Simulation summary

Crystal & Symmetry & System & Method & Remark & Result \\
\hline
SiO$_{2}$/4H-SiC(1-100) interface & - & Si atom (bonded to 4 O at 1.58 to 1.80 Å; 2.6 Å from the defect's centre; 3.8 Å into the amorphous SiO2 from the interface) at an O vacancy (charge +2; 5.4 Å into the amorphous SiO2 from the interface) in a stack & r2SCAN ΔSCF on HSE06 geometries & atoms' shifts narrowly missed their lab check; one small model of the interface; the frozen core made Si's shifts 12% too large in test molecules & Si 2p BE shift vs. the same atom without the defect 2.24 eV \\
Si(001)-supported HfO$_{2}$/SiO$_{2}$ containing La dopants & - & Si atom (bonded to 1 F at 1.59 Å, 1 O at 1.64 Å and 2 Si at 2.36 Å; bonded to the added F; 0.5 Å into the Si from the Si/SiO2 interface at the channel's lower face) at a Si dangling bond (backed by two Si and one O) with added F (charge 0; 0.2 Å into the amorphous SiO2 from the Si/SiO2 interface at the channel's lower face) in a stack & HSE06 ΔSCF & atoms' shifts narrowly missed their lab check; one small model of the interface; the frozen core made Si's shifts 12% too large in test molecules & ΔE$_{B}$(Si 2p) referenced to the mean E$_{B}$ inside the Si without the defect 1.99 eV \\
metal-insulator-metal stack (amorphous SiO$_{2}$, TaN(001) electrodes, O excess of 4.0 atoms/nm²) & - & Si atom (bonded to 3 O at 1.63 to 1.65 Å and 1 Si at 2.41 Å; 1.5 Å from the defect's centre; 3.0 Å into the amorphous SiO2 from the electrode's outer plane) at an O vacancy (3.9 Å into the amorphous SiO2 from the electrode's outer plane) in a stack & PBEsol ΔSCF on r2SCAN geometries & atoms' shifts narrowly missed their lab check; one small model of the interface; the frozen core made Si's shifts 12% too large in test molecules & Si 2p BE shift vs. the same atom without the defect -0.35 eV; contribution of initial-state effects to the silicon 2p XPS shift compared with the same atom without the defect 0.03 eV; final-state relaxation contribution to the Si 2p BE shift vs. the same atom with no defect -0.38 eV \\
SiO$_{2}$ on Si$_{0.75}$Ge$_{0.25}$(001) pseudomorphic to Si & - & Si atom (bonded to 1 H at 1.50 Å and 4 O at 1.68 to 1.76 Å; bonded to the added H; 3.3 Å into the amorphous SiO2 from the interface) at interstitial H (charge -1; 4.5 Å into the amorphous SiO2 from the interface) in a stack & PBEsol ΔSCF on HSE06 geometries & atoms' shifts narrowly missed their lab check; one small model of the interface; the alloy is an ordered stand-in; the frozen core made Si's shifts 12% too large in test molecules; includes this model's interface dipole & ΔE$_{B}$(Si 2p) with respect to the mean E$_{B}$ inside the Si$_{0.75}$Ge$_{0.25}$ without the defect 1.57 eV; ΔE$_{init}$(Si 2p) relative to the mean binding energy inside defect-free Si$_{0.75}$Ge$_{0.25}$ -0.36 eV; contribution of final-state effects to the silicon 2p XPS peak shift from the mean position inside the Si$_{0.75}$Ge$_{0.25}$ without the defect 1.93 eV \\
Si$_{3}$N$_{4}$/GaN (polar faces) & - & Si atom (bonded to 2 N at 1.64 to 1.66 Å and 1 Si at 2.26 Å; 1.7 Å from the defect's centre; 4.6 Å into the amorphous Si3N4 from the interface at the Ga face (0001) of GaN) at an N vacancy (charge +1; 5.1 Å into the amorphous Si3N4 from the interface at the Ga face (0001) of GaN) in a stack & HSE06 ΔSCF & atoms' shifts narrowly missed their lab check; one small model of the interface; includes a wider rearrangement of the stack; atoms move off their sites; a lower structure may be missing; the frozen core made Si's shifts 12% too large in test molecules & Si 2p BE shift vs. the same atom without the defect 0.21 eV \\
zircon-type hafnium(IV) silicate & - & point defect $\mathrm{Bi_{Hf}}$, charge +1, atom: Si with 4 O at 1.61 to 1.64 Å, 3.0 Å from the defect & PBEsol ΔSCF on r2SCAN geometries & such values missed their lab check; the frozen core may make Si's shifts 10 to 20% too large & Si 2p core-electron binding energy shift (ΔCEBE) relative to the pristine lattice 0.41 eV \\
SiO2 on Si(001) (model 3) & - & Si atom (bonded to 4 Si at 2.39 to 2.56 Å; 1.9 Å from the defect's centre; 3.5 Å into the Si from the interface) at a Si vacancy with added H (charge +1; 3.1 Å into the Si from the interface) in a stack & HSE06 ΔSCF & atoms' shifts narrowly missed their lab check; one small model of the interface; atoms move off their sites; the frozen core made Si's shifts 12% too large in test molecules & Si 2p BE shift vs. the same atom without the defect 0.63 eV \\
Si4O5N2 on Si(001) & - & Si atom (bonded to 1 H at 1.47 Å, 2 O at 1.64 to 1.68 Å and 1 N at 1.76 Å; bonded to the added H; 1.7 Å into the amorphous Si4O5N2 from the interface) at an O vacancy with added H (charge 0; spin moment 1 μB; 0.3 Å into the amorphous Si4O5N2 from the interface) in a stack & HSE06 ΔSCF & atoms' shifts narrowly missed their lab check; one small model of the interface; the mean of any spin-split line; the frozen core made Si's shifts 12% too large in test molecules; includes this model's interface dipole & ΔE$_{B}$(Si 2p) referenced to the mean E$_{B}$ inside the Si without the defect 3.32 eV \\
Al2O3 on Si(001) & - & Si atom (bonded to 1 H at 1.59 Å and 3 Si at 2.33 to 2.34 Å; bonded to the added H; 8.4 Å into the Si from the other interface) at interstitial H (charge +1; 7.8 Å into the Si from the interface) in a stack & HSE06 ΔSCF & atoms' shifts narrowly missed their lab check; one small model of the interface; the frozen core made Si's shifts 12% too large in test molecules & Si 2p BE shift vs. the same atom without the defect 1.13 eV \\
4H-SiC & P63mc & C on Si's site next to N on C's site, 4H polytype, charge -1, on the Si site with 4 C at 1.88 to 1.89 Å and the C site with 4 Si at 1.88 to 1.90 Å, atom: Si with 1 N at 1.77 Å and 3 C at 1.88 to 1.89 Å, 1.8 Å from the defect & PBEsol ΔSCF on r2SCAN geometries & such values missed their lab check; the frozen core may make Si's shifts 10 to 20% too large & Si 2p core-level shift relative to the same site in the perfect crystal -0.03 eV; Si 2p BE shift referenced to the mean over Si sites in the pristine host -0.01 eV \\
ZB gallium monoarsenide & - & $\mathrm{Te_{As}}$-$\mathrm{Si_{As}}$, charge 0, atom: Si with 4 Ga at 2.36 to 2.38 Å, part of the defect & HSE06 ΔSCF on r2SCAN geometries & such values missed their lab check; one k-point can split like atoms by about 0.3 eV; the frozen core may make Si's shifts 10 to 20% too large & Si 2p core-level binding energy shift relative to substitutional Si on the Ga site in charge state +1 -2.76 eV \\
amorphous SiO2 on amorphous InGaZnO4 & - & Si atom (bonded to 3 O at 1.61 to 1.65 Å and 1 S at 2.13 Å; bonded to the added S; 0.2 Å into the amorphous SiO2 from the interface) at an O vacancy with added S (charge 0; 0.7 Å into the amorphous InGaZnO4 from the interface) in a stack & r2SCAN ΔSCF on HSE06 geometries & atoms' shifts narrowly missed their lab check; one small model of the interface; the frozen core made Si's shifts 12% too large in test molecules & Si 2p BE shift vs. the same atom without the defect -0.16 eV \\
SiO$_{2}$/Si$_{3}$N$_{4}$ interface & - & Si atom (bonded to 3 N at 1.70 to 1.71 Å and 1 Sb at 2.62 Å; bonded to the added Sb; 4.7 Å into the amorphous Si3N4 from the other interface) at a Si dangling bond (backed by three N) with Sb in place of the Si (charge -2; 6.5 Å into the amorphous Si3N4 from the interface) in a stack & r2SCAN ΔSCF on HSE06 geometries & atoms' shifts narrowly missed their lab check; one small model of the interface; the defect has rebonded away from its first site; the frozen core made Si's shifts 12% too large in test molecules & Si 2p BE shift vs. the same atom without the defect -2.45 eV \\
zinc-blende Si$_{0.5}$Ge$_{0.5}$ & - & point defect $\mathrm{Cu_{Si}}$, an ordered alloy, charge -3, atom: Si with 4 Ge at 2.39 to 2.41 Å, 3.9 Å from the defect & r2SCAN ΔSCF & such values missed their lab check; one k-point can split like atoms by about 0.3 eV; the frozen core may make Si's shifts 10 to 20% too large & Si 2p core-electron binding energy shift (ΔCEBE) relative to the pristine lattice -0.89 eV; initial-state term of ΔE$_{B}$(Si 2p) (defective minus perfect crystal) -0.86 eV; final-state contribution to the Si 2p core-level shift relative to the perfect crystal -0.03 eV \\
SiO2 on Si0.5Ge0.5(001) strained to Si & - & Si atom (bonded to 1 O at 1.66 Å, 1 Ge at 2.32 Å and 2 Si at 2.32 to 2.61 Å; 1.4 Å from the defect's centre; 0.9 Å into the Si0.5Ge0.5 from the interface) at an O vacancy (charge 0; 0.4 Å into the Si0.5Ge0.5 from the interface) in a stack & r2SCAN ΔSCF on HSE06 geometries & atoms' shifts narrowly missed their lab check; one small model of the interface; the alloy is an ordered stand-in; the frozen core made Si's shifts 12% too large in test molecules & ΔE$_{B}$(Si 2p) with respect to the mean E$_{B}$ inside the Si$_{0.5}$Ge$_{0.5}$ without the defect 0.88 eV \\
Si$_{3}$N$_{4}$/Si(001) interface & - & Si atom (bonded to 1 H at 1.50 Å and 3 N at 1.67 to 1.74 Å; bonded to the added H; 1.8 Å into the amorphous Si3N4 from the interface) at an N vacancy with added H (charge 0; 0.3 Å into the amorphous Si3N4 from the interface) in a stack & HSE06 ΔSCF & atoms' shifts narrowly missed their lab check; one small model of the interface; atoms move off their sites; the frozen core made Si's shifts 12% too large in test molecules; includes this model's interface dipole & ΔE$_{B}$(Si 2p) referenced to the mean E$_{B}$ inside the Si without the defect 2.06 eV \\
coherent epitaxial Si$_{0.5}$Ge$_{0.5}$ film on Si(001) & - & Si atom (bonded to 1 H at 1.57 Å, 2 Si at 2.33 Å and 1 Ge at 2.37 Å; bonded to the added H; 7.5 Å into the Si0.5Ge0.5 from the interface) at interstitial H (charge +1; 8.3 Å into the Si0.5Ge0.5 from the interface) in a stack & HSE06 ΔSCF & atoms' shifts narrowly missed their lab check; one small model of the interface; the frozen core made Si's shifts 12% too large in test molecules & ΔE$_{B}$(Si 2p) with respect to the mean E$_{B}$ inside the Si$_{0.5}$Ge$_{0.5}$ without the defect 0.85 eV \\
diamond cubic elemental silicon & - & $\mathrm{Te_{Si}}$-$\mathrm{Ge_{Si}}$, charge 0, atom: Si with 3 Si at 2.34 Å and 1 Te at 2.63 Å, 2.6 Å from the defect & HSE06 ΔSCF on r2SCAN geometries & such values missed their lab check; one k-point can split like atoms by about 0.3 eV; the frozen core may make Si's shifts 10 to 20% too large; less sure, as charge may have moved towards the hole & Si 2p core-electron binding energy shift (ΔCEBE) relative to the pristine lattice 0.26 eV \\